First-principles data

When TaRu3Co2 [P-6m2] is calculated with r²SCAN+rVV10, the ΔE$_{f}$ is 0.22 eV per atom.